Computed values

the reaction N2O* → N2* + O* on Rh(111) precovered with 1.9 (MeCp) per nm² (1.57 nm² cell) was studied in r2SCAN+rVV10//rev-vdW-DF2 (remark: the same calculation in rev-vdW-DF2 missed its lab check on clean surfaces' barriers; the slab's lower magnetic state isn't used; the clean surface's cell may differ in width), where its difference in gas-referenced transition-state energy between the covered and clean surfaces (covered − clean) equals -0.30 eV.

the reaction N2O* → N2* + O* on Ru(0001) precovered with 1.3 hfac per nm² (1.59 nm² cell, hfac: hexafluoroacetylacetonate) was studied in rev-vdW-DF2 (remark: this method missed its lab check on clean surfaces' barriers; the clean surface's cell may differ in width), where its difference in gas-referenced transition-state energy between the covered and clean surfaces (covered − clean) equals 0.12 eV.